compound & symmetry & case & method & remark & result \\
\hline
Sn8Nb13Hf5C12 & P2/m, no. 10 & - & r2SCAN & - & net spin moment 0.00 Bohr magnetons per atom \\
VCu3O4 & Pnnm, no. 58 & - & r2SCAN+U & - & volume 11.4 Å³/atom \\
AcPb2IBrF5 & C2, no. 5 & - & r2SCAN+rVV10 & - & volume 19.9 Å³/atom \\
Ba2TmCu3O6 & P4/mmm & - & r2SCAN & - & incompressibility 106 GPa \\
Al2Mg21Ba6 & I4/mmm, no. 139 & - & r2SCAN & - & volume 29.4 Å³/atom \\
AcInO3 & P63cm & - & r2SCAN & - & volumetric mass density 7.71 g/cm³; formation energy with respect to competing phases 75 meV/atom; crystal binding energy relative to isolated atoms 5.60 eV/atom \\
SnCr3C6SbTe2 & P3m1, no. 156 & - & r2SCAN & - & incompressibility 51 GPa \\
SnLa & Cmcm, no. 63 & (111) facet & r2SCAN & - & work function φ 3.48 eV \\
Ti6Hf2BaLi6O20 & R-3, no. 148 & neutral vacancy on the oxygen sublattice & r2SCAN+U & - & net magnetic moment of the vacancy supercell relative to the pristine supercell 2 μ_B \\
Mg9Sb2AsN3 & P4/mmm, no. 123 & - & a search for surface states (r2SCAN+rVV10) & may differ on a face or cut of like energy & theoretical band gap narrowing due to unoccupied surface states 0.39 eV; theoretical band gap narrowing due to occupied surface states 0.00 eV; theoretical portion of the bandgap spanned by surface states 0.39 eV \\
GaNi12Te20Cl3 & C2/m, no. 12 & - & r2SCAN+rVV10 & - & ΔE_f -0.33 eV/atom \\
Al2Ga2ZnMgTe2Se6 & P2, no. 3 & - & HSE06 & - & theoretical band gap 2.40 eV \\
ZnCaF4 & I4_1/a, no. 88 & (123) facet & r2SCAN & - & E_surf 0.65 J m⁻² \\
PtCs2Te2 & Immm, no. 71 & - & HSE06 & - & theoretical smallest direct band-gap energy E_g,dir 2.34 eV; theoretical SOC-corrected band gap 1.75 eV \\
Si7C6 & P-4m2, no. 115 & - & r2SCAN & - & volumetric mass density 3.07 g/cm³; crystal binding energy relative to isolated atoms 6.24 eV/atom \\
Sn3Sb2Te3 & Pmn2_1, no. 31 & - & HSE06 & without spin-orbit coupling & theoretical band gap 0.08 eV \\